Calculations on a surface Rh atom (bonded to H and 9 Rh, and to Si of the adsorbate; 0.1 Å above the adsorbate-free surface's top heavy atom; one of 3 alike) beside the adsorbed product of the step SiH3* → SiH2* + H* (earlier: SiH4 dissociates at its bond to H) on clean (111) surface of rhodium (adsorbed at an areal density of 1.01/nm²) with RPBE ΔSCF on r2SCAN+rVV10 geometries (remark: its lab check passed, but had no case like this; two H had left the Si atom beforehand, which the equation doesn't show; the product may have lower forms) yield a Rh 3d5/2 binding energy (referenced to the Fermi level, calibrated to one measured line) of 306.98 eV and a XPS chemical shift of Rh 3d5/2 from the substrate component of -0.24 eV.